Task: estimate the PBEsol on HSE06 geometries result for a hafnium substitutional on zirconium next to a germanium substitutional on zirconium in monoclinic zirconia [P21/c] (charge +1, spin 1/2, about C1 symmetry, nucleus: Ge with 6 O at 1.85 to 2.15 Å, part of the defect, 2.88 Å from the atom with the most spin).
Answer: CQ(⁷³Ge) -19.9 MHz and atomic spin population (Voronoi partitioning) -0.002 electrons

Q: What does r2SCAN+rVV10 give for wurtzite GaN doped with 8.33% Cr on the cation sites (fully relaxed Ga44Cr4N48 supercell, one special quasi-random structure) (remark: the gap is narrow, which makes responses unsure)?
A: The mean in-plane Born effective charge of Ga (plane normal to c) is 2.67 e, the mean Z*∥(Ga), parallel to c is 2.81 e, the mean in-plane Born effective charge of Cr (plane normal to c) is 2.38 e, the mean Z*∥(Cr), parallel to c is 2.24 e, the mean in-plane Born effective charge of N (plane normal to c) is -2.64 e and the mean Z*∥(N), parallel to c is -2.76 e.

Task: estimate the HSE06 on r2SCAN geometries result for an In atom (bonded to 5 O; 3.43 Å from the defect) at an O vacancy holding one H (charge -1; as H on metal; the missing O was bonded to 3 In; nearest metals In at 1.8 Å, In at 2.1 Å, In at 2.4 Å, In at 3.4 Å and In at 3.6 Å) in amorphous In-Zn oxide (In:Zn = 5:1) (remark: such values missed their lab check, which had only other elements; a learned potential made the glass; it may ionize in a larger cell; metals trap two of the electrons, and in HSE06 such forms are almost never as stable as charge +1).
Answer: QCC C_Q for In-115 243 MHz

Task: estimate the HSE06 ΔSCF on r2SCAN+rVV10 geometries result for an F atom (bonded to C; one of 6 alike) of intact adsorbed hexafluoroacetylacetone (enol) on amorphous Si2N2O terminated with 1.7 NH2, 3.4 OH and 3.4 NH per nm² (adsorption density 0.85 nm⁻²) (remark: its lab check passed, but had no case like this; one small patch, and a learned potential made the glass; the surface is metastable, as it has a lower form; at best metastable, as a reacted form is lower).
Answer: F 1s core ionization energy (relative to the vacuum level of the surface with no adsorbate, calibrated using one experimental peak) 693.28 eV

Q: What does RPBE on r2SCAN+rVV10 geometries give for a shorted MIM structure with rhodium-terminated RhAl(001) plates and a (001)-oriented P4mm KNbO3 insulator (16 cation planes, NbO2/KO terminated (bottom/top), CsCl-type RhAl electrodes strained to the film, abrupt monodomain model, P pointing toward the top interface) (remark: not checked against measurements; the electrode is strained by up to 5.6%; sensitive to the k-mesh; carriers spilled into the film in r2SCAN+rVV10, so barriers and fields reflect a pinned band edge, not the interface)?
A: The normal component of the electric field within the film (negative if directed against the polarisation) is -0.6 MV/cm.

Task: estimate the transition-state theory on RPBE with r2SCAN+rVV10's prefactor result for a single zirconium adatom at an A-type step, with its square microfacet, on Al(111) (remark: the same calculation in r2SCAN+rVV10 missed its lab check on barriers; the adatom is metastable, as it's lower once it enters or rearranges the surface; the prefactor is assumed, and may be tenfold off).
Answer: rate constant k(25 °C) per path for descent of the step by the exchange mechanism 1.3e+10 s⁻¹ and rate constant k(100 °C) per path for descent of the step by the exchange mechanism 3.6e+10 s⁻¹

Task: estimate the RPBE result for an ordered alloy with Ni on 1 of 16 Ru sites in Ru [P63/mmc] (neutral Ru15Ni cell of symmetry P-6m2, in tension along [0001], other stresses relaxed).
Answer: tensile Cauchy stress σ at a strain of 11.2% 33.0 GPa, tensile Cauchy stress σ at a strain of 12.5% 32.8 GPa, tensile Cauchy stress σ at a strain of 15% 32.4 GPa and tensile Cauchy stress σ at a strain of 17.5% 31.5 GPa

Q: What does HSE06-D3(BJ)//r2SCAN+rVV10 give for the reaction Si-H* + Ge2H6 → Si-GeH3* + GeH4 (ligand exchange on a hydrogen-ended surface; GeH3 = germyl) on dimerized silicon (100)-(2×1) with one Si–H bond per dimer atom (simulation cell of area 1.18 nm²) (remark: not checked against measurements)?
A: The reactant adsorption energy (negative if bound) is -0.54 eV, the final-state energy with the by-product desorbed, referenced to the isolated reactants is 1.12 eV, the energy of the separated products relative to the separated reactants for the best site identified is -0.27 eV, the ΔE_rxn from separated reactants to products still adsorbed on the surface is 0.87 eV and the desorption energy E_des of the gaseous product is 0.25 eV.